Computed values

We ran vdW-DF on the Zn_Al defect (site 4 of 6) in AgAl6NiRu2 (C2, monoclinic) (1 in every 18 substituted) (remark: doubtful: it includes the strain energy of another functional's geometry) and found that its substitution energy is 0.50 eV.